When Mo2WCoSi8 (space group Immm) is calculated with r²SCAN, the density of states within about 0.4 eV of the Fermi level is 0.278 states/eV per atom.

When a neutral H interstitial defect (H_i) in Ga2NP (space group R3m) (28-atom simulation cell) is calculated with GGA-PBE (remark: doubtful), the density of states within about 0.4 eV of the Fermi level is 0.096 states/eV per atom.

When a W atom occupying a Nb lattice site (W_Nb) in NbTaN (space group P3m1) (on 1 of 9 sublattice sites) is calculated with GGA-PBEsol, the density of states within about 0.4 eV of the Fermi level is 0.417 states/eV per atom.

We ran LDA on ordered PtGe0.5Si0.5 (space group Pmn21) and found that its density of states within about 0.4 eV of the Fermi level is 0.263 states/eV per atom.

We ran GGA-PBE on a Zr atom occupying a Ti lattice site (Zr_Ti) in ordered Hf1.5Ti0.5AlC (space group P3m1) (on 1 of 4 sublattice sites) and found that its density of states within about 0.4 eV of the Fermi level is 0.342 states/eV per atom.

We ran r2SCAN+D3(BJ) on an As atom occupying a S lattice site (As_S) (site 4 of 6) in MoTiPdS6 (space group Cm) (on 1 of 18 sublattice sites) and found that its density of states within about 0.4 eV of the Fermi level is 0.241 states/eV per atom.

We ran rSCAN on ScSn3 (space group P63/mmc) and found that its density of states within about 0.4 eV of the Fermi level is 0.564 states/eV per atom.

We ran GGA-PBE on a Pb atom occupying a Bi lattice site (Pb_Bi) in BiAgK2Sb2 (space group P-4m2) (on 1 of 4 sublattice sites) (remark: doubtful) and found that its density of states within about 0.4 eV of the Fermi level is 0.269 states/eV per atom.

We ran r²SCAN on a Bi atom occupying a Te lattice site (Bi_Te) in ordered HgS0.5Te0.5 (space group R3m) (on 1 of 7 sublattice sites) and found that its density of states within about 0.4 eV of the Fermi level is 0.166 states/eV per atom.

We ran GGA-PBE on a neutral Cu vacancy (V_Cu) (next to 8 Cu and 4 Ga) in GaPtCu6 (space group P4/mmm) (32-atom simulation cell) and found that its density of states within about 0.4 eV of the Fermi level is 0.345 states/eV per atom.

When NiRuGe4 (space group R-3m) is calculated with vdW-DF-C09, the density of states within about 0.4 eV of the Fermi level is 0.458 states/eV per atom.

We ran GGA-PBEsol on a sheet of NbWS2Te2 (remark: doubtful) and found that its density of states within about 0.4 eV of the Fermi level is 0.513 states/eV per atom.

We ran GGA-PBEsol on Ga2NAs (space group P3m1) and found that its density of states within about 0.4 eV of the Fermi level is 0.139 states/eV per atom.

When AlNiZr (space group P-62m) is calculated with GGA-PBEsol, the density of states within about 0.4 eV of the Fermi level is 0.578 states/eV per atom.

When BiPbFe6 (space group P-6m2) is calculated with GGA-PBE, the density of states within about 0.4 eV of the Fermi level is 0.561 states/eV per atom, the spin polarisation near the Fermi level is -12.24 % and the largest spin moment on one atom is 2.575 μB.

When WSiGe (space group Pmmn) is calculated with GGA-PBE, the density of states within about 0.4 eV of the Fermi level is 0.221 states/eV per atom.

We ran LAK on TaWO4 (space group Cmmm) and found that its density of states within about 0.4 eV of the Fermi level is 0.393 states/eV per atom.

When a neutral Ta vacancy in Ta2Nb3N5 (space group P-6m2) (40-atom cell) is calculated with GGA-PBE, the density of states within about 0.4 eV of the Fermi level is 0.212 states/eV per atom.

When a P atom occupying a N lattice site (P_N) in ordered W0.5Mo0.5N (space group P63/mmc) (on 1 of 16 sublattice sites) is calculated with GGA-PBEsol, the density of states within about 0.4 eV of the Fermi level is 0.396 states/eV per atom.

When Zn substituting for Ni in TiNiSi2 (space group Pmmm) (1 in 8) is calculated with AM05, the density of states within about 0.4 eV of the Fermi level is 0.467 states/eV per atom.

We ran rSCAN on a sheet of ordered W0.5Mo0.5Te2 and found that its density of states within about 0.4 eV of the Fermi level is 0.199 states/eV per atom.

We ran GGA-PBE on a neutral H interstitial in CsCl-type LiHg (space group Pm-3m) (32-atom cell) and found that its density of states within about 0.4 eV of the Fermi level is 0.311 states/eV per atom.

We ran GGA-PBE on WHf3O8 (space group P1) (remark: doubtful) and found that its density of states within about 0.4 eV of the Fermi level is 0.409 states/eV per atom.

When an As atom occupying a S lattice site (As_S) (next to 3 Mo) in MoTiS2Se2 (space group P3m1) (25% As substitution) is calculated with GFN1-xTB (tight binding), the density of states within about 0.4 eV of the Fermi level is 0.725 states/eV per atom.

We ran RPBE on a Ta atom occupying a Zr lattice site (Ta_Zr) (site 3 of 4) in ordered Hf0.5Zr0.5N (space group P3m1) (25% Ta substitution) and found that its density of states within about 0.4 eV of the Fermi level is 0.263 states/eV per atom.

We ran r²SCAN on a neutral Al vacancy (V_Al) in tetragonal AlPt3 (space group P4/mbm) (32-atom simulation cell) and found that its density of states within about 0.4 eV of the Fermi level is 0.598 states/eV per atom.

When a B atom occupying a C lattice site (B_C) (site 5 of 5) in TaSi4C5 (space group R3m) (5% B substitution) is calculated with AM05, the density of states within about 0.4 eV of the Fermi level is 0.226 states/eV per atom.

We ran GFN1-xTB (tight binding) on a Bi atom occupying a Ge lattice site (Bi_Ge) (next to 2 C) in Ge3Si2C (space group Imm2) (6.67% Bi substitution) and found that its density of states within about 0.4 eV of the Fermi level is 0.149 states/eV per atom.

We ran r2SCAN+SOC on a Se atom occupying a Sb lattice site (Se_Sb) in ordered InP0.5Sb0.5 (space group R3m) (on 1 of 7 sublattice sites) and found that its density of states within about 0.4 eV of the Fermi level is 0.144 states/eV per atom.

We ran GGA-PBEsol on Si6GeC5 (space group C2) (remark: doubtful) and found that its density of states within about 0.4 eV of the Fermi level is 0.132 states/eV per atom.

We ran GGA-PBEsol on a neutral H interstitial defect (H_i) in Y3Si2I (space group P-3m1) (24-atom simulation cell) and found that its density of states within about 0.4 eV of the Fermi level is 0.303 states/eV per atom.

We ran GGA-PBE on a neutral Ni vacancy (V_Ni) in Ni3CoSi8 (space group Pm-3m) (24-atom simulation cell) and found that its density of states within about 0.4 eV of the Fermi level is 0.275 states/eV per atom.